Sm3OsO7 (space group Cmcm) | r²SCAN shifted to the HSE06 gap | refractive index along the a axis at 589 nm: 2.26 | nb(589 nm): 2.29 | RI at 589 nm (along c): 2.48
SrYbH₂Cl₂ (space group P4mm) | r²SCAN shifted to the HSE06 gap | refractive index for 589 nm light polarised normal to the c axis: 1.99 | RI at 589 nm (along c): 1.96
Cs₂PtI₂Br₄ (space group I4/mmm) | r²SCAN+rVV10 shifted to the HSE06 gap | refractive index for 589 nm light polarised normal to the c axis: 2.51 | RI at 589 nm (along c): 2.96
Li₈PoO₆ (space group R3̄) | r²SCAN shifted to the HSE06 gap with spin–orbit coupling | refractive index for 589 nm light polarised normal to the c axis: 2.00 | RI at 589 nm (along c): 2.05
Sr₂PaO₄ (space group Pbam) | r²SCAN shifted to the HSE06 gap | refractive index along the a axis at 589 nm: 0.61 | nb(589 nm): 1.92 | RI at 589 nm (along c): 2.10
Rb₂LiVS₄ (space group Fddd) | r²SCAN+rVV10 shifted to the HSE06 gap | refractive index along the a axis at 589 nm: 2.38 | nb(589 nm): 2.27 | RI at 589 nm (along c): 2.24
C₇H₆O₄S (space group P2₁/c) | r²SCAN+rVV10 shifted to the HSE06 gap | n(589 nm) at 24° from c: 1.54 | nb(589 nm): 1.96 | refractive index n at 31° from [100] (λ = 589 nm): 2.09
Gd₇Ti₈O₂₆ (space group P1) | r²SCAN+U shifted to the HSE06 gap | refractive index n at 22° from [100] (λ = 589 nm): 2.28 | n(589 nm) at 28° from c: 2.29 | principal refractive index at 589 nm (19° from b): 2.38
C10H12N2OS2 (space group P-1) | r²SCAN+rVV10 shifted to the HSE06 gap | refractive index n at 42° from [100] (λ = 589 nm): 1.60 | refractive index (589 nm, nearly ⊥ ab plane): 1.97 | principal refractive index at 589 nm (41° from b): 2.63
TlPbMnCl5 (space group C2/c) | r²SCAN+U+rVV10 shifted to the HSE06 gap | refractive index (589 nm, nearly ⊥ ab plane): 1.91 | refractive index n at 10° from [100] (λ = 589 nm): 1.93 | nb(589 nm): 1.96
CsPb₃Cl₇ (space group C2/m) | r²SCAN shifted to the HSE06 gap with spin–orbit coupling | refractive index n at 37° from [100] (λ = 589 nm): 2.13 | n(589 nm) at 51° from c: 2.15 | nb(589 nm): 2.26
CaAl2Se4 (space group P4/nbm) | r²SCAN+rVV10 shifted to the HSE06 gap | refractive index for 589 nm light polarised normal to the c axis: 2.42 | RI at 589 nm (along c): 2.54